Crystal  Space group  Case  Method  Remark  Result
In2GaP3  P3m1, No. 156  -1.5% isotropic strain within the (0001) plane  r²SCAN  without LO-TO splitting  highest optical phonon frequency at Γ 369 cm⁻¹
ZrHf2Ru3  P4/mmm  on the lattice of ZrTi2Ru3  r²SCAN+SOC  -  density of electronic states g(E) within roughly 0.2 eV on either side of the Fermi level 0.216 states/eV per atom
Ga4Sb3P  P-43m, No. 215  -  HISS  -  volume per atom 26.0 Å^3/atom
TiPH  F-43m, No. 216  -  MACE-MPA-0 (machine-learned potential)  -  minimum optical phonon frequency ω_min at the Γ point (imaginary modes negative) 276.6 cm⁻¹